Computed values

GGA-PBEsol run on trigonal NbSiC₂ (space group #156), under uniaxial strain of -0.75% in the [11̄00] direction finished: lattice parameter along the a axis = 3.179 angstrom, lattice parameter c = 10.96 angstrom, ρ = 4.996 g/cm³, mean distance to the closest neighbouring atom = 1.958 angstrom, d_min(Nb–first shell) = 2.014 angstrom, maximum first-shell bond length around niobium = 2.169 angstrom
GGA-PBE run on CdHgZn2Se4 (space group P3m1), -1% biaxial strain in the (11-20) plane finished: lattice parameter along the a axis = 4.197 angstrom, lattice parameter c = 13.80 angstrom, ρ = 5.930 g/cm³, mean distance to the closest neighbouring atom = 2.531 angstrom, d_min(Hg–first shell) = 2.660 angstrom, maximum first-shell bond length around mercury = 2.666 angstrom
r²SCAN run on Zr3Cu (space group Pm-3m), -1% uniaxial strain along [111] finished: lattice parameter along the a axis = 4.299 angstrom, ρ = 7.048 g/cm³, mean distance to the closest neighbouring atom = 3.026 angstrom, d_min(Cu–first shell) = 3.026 angstrom, maximum first-shell bond length around copper = 3.054 angstrom, mean transverse strain ε_trans = 0.397 %
GGA-PBEsol run on monoclinic Ge₃Si₃N₈ (space group #5), (001) plane strained biaxially by +1.5% finished: lattice parameter along the a axis = 9.506 angstrom, unit-cell parameter b = 6.737 angstrom, lattice parameter c = 6.599 angstrom, ρ = 4.617 g/cm³, mean distance to the closest neighbouring atom = 1.773 angstrom, d_min(Si–first shell) = 1.734 angstrom